* bare W(110) versus amorphous SiO2 with 4.1 OH per nm², initial uptake of bis(cyclopentadienyl)dimethylhafnium after the inhibitor bis(dimethylamino)dimethylsilane (100 Pa; a layer with a one-molecule gap in each cell wherever it stays), precursor at 10 Pa: transition-state theory on rev-vdW-DF2//r2SCAN+rVV10 (no better than guessing on published processes) (remark: this method missed its lab check on sticking probabilities; first steps on ideal surfaces, not a film's selectivity; one patch of a glass that a learned potential made; the limits are for a further step that takes 1 s or no time; the slab has a lower form; this approach missed its lab check on selectivity; uptake on SiO2 is rough; uptake on W(110) is rough) lower limit of log10 of the uptake rate on W(110) over that on SiO2 (250 °C) -1.6, upper limit of log10 of the uptake rate on W(110) over that on SiO2 (250 °C) 7.0